Formula, Case, Method, Remark, ⁹³Nb quadrupolar coupling constant (CQ) [MHz]
monoclinic HfO2, "La_Hf-Nb_Hf, charge +1, spin 1/2, about C1 symmetry, nucleus: Nb with 7 O at 1.87 to 2.27 Å, part of the defect, 4.62 Å from the atom with the most spin", r2SCAN on HSE06 geometries, "not checked against measurements; the sign means little, as η is near 1", 72.5